Computed values

low-density amorphous InGaZnO4 (5.24 g/cm³), O atom (bonded to 2 In, 1 Ga and 1 Zn; 3.97 Å from the defect) at interstitial H (charge +1; as a hydroxyl; nearest metals Zn at 2.5 Å, Zn at 2.6 Å, Zn at 2.6 Å, In at 2.7 Å and In at 3.2 Å) by r²SCAN (remark: not checked against measurements; a learned potential made the glass; includes a lasting rearrangement of the glass; without the cell's charged background, about 0.2 eV higher per unit of positive charge; with the core hole its sign may differ) => initial-state O 1s core-level shift (CLS) from the mean O binding energy in the defect-free film -0.02 eV, O 1s binding energy shift in the initial-state approximation, relative to the same atom without the defect -0.11 eV